## β-trisilicon tetranitride, pair made of Hf at the Si position and Hf at the Si position, charge 0
r²SCAN results
remark: such values missed their lab check
initial-state shift in N 1s core-electron binding energy (ΔCEBE) from its perfect-crystal value, for a single atom 4.1 Å from the defect center: 0.77 eV
initial-state shift in Si 2p core-electron binding energy (ΔCEBE) from its perfect-crystal value, for a single atom 4.2 Å from the defect center: -0.09 eV